First-principles data

## Lu3O (space group P63/mcm, No. 193)
HSE12s+SOC results
DOS near E_F (about ±0.2 eV): 0.762 states/eV per atom

## Sn3S4Te2 (space group P3m1), +2% biaxial strain in the (0001) plane
SCAN+rVV10 results
DOS near E_F (about ±0.2 eV): 0.220 states/eV per atom
E_strain: 6.316 meV atom⁻¹
mean in-plane stress (negative in compression): 1.968 GPa

## Y2AlBN4 (space group P-6m2)
r2SCAN results
DOS near E_F (about ±0.2 eV): 0.516 states/eV per atom

## Nb4V (space group I4/m)
TM results
DOS near E_F (about ±0.2 eV): 1.593 states/eV per atom

## Ag4Cd5Al (space group P4/mmm)
r2SCAN results
remark: doubtful
DOS near E_F (about ±0.2 eV): 0.288 states/eV per atom

## YCr2Si2 (space group I4/mmm, No. 139)
LDA (VWN) results
DOS near E_F (about ±0.2 eV): 0.475 states/eV per atom
largest on-site spin moment: 1.536 μB

## YCoAl2 (space group Cmcm, No. 63)
PBEsol+U results
DOS near E_F (about ±0.2 eV): 0.743 states/eV per atom

## Hf2VNiSi4 (space group Pmm2, No. 25), on the lattice of Hf2TiNiSi4
MS-PBEl results
DOS near E_F (about ±0.2 eV): 0.569 states/eV per atom

## Ti4Mo3 (space group Cm)
MVS results
DOS near E_F (about ±0.2 eV): 1.053 states/eV per atom

## Ni8Zn (space group I4/mmm, No. 139)
r2SCAN results
DOS near E_F (about ±0.2 eV): 1.152 states/eV per atom
electron spin polarization in an energy window around E_F: -70.64 %
Voigt–Reuss–Hill shear modulus: 94.72 GPa
E_Hill: 246.2 GPa
second-order elastic constant C11: 358.2 GPa
second-order elastic constant C12: 88.29 GPa

## CrMg2AuN (space group P4/mmm)
PBEsol+SOC results
remark: not the ground state
DOS near E_F (about ±0.2 eV): 0.534 states/eV per atom
largest on-site spin moment: 2.389 μB
maximum absolute local orbital moment: 0.026 μB

## MoP2 (molybdenum diphosphide) (space group C2/m, No. 12), +2.4% uniaxial strain along [001]
r2SCAN results
DOS near E_F (about ±0.2 eV): 0.201 states/eV per atom
E_strain: 8.119 meV atom⁻¹
uniaxial stress (+ tensile, − compressive): 7.495 GPa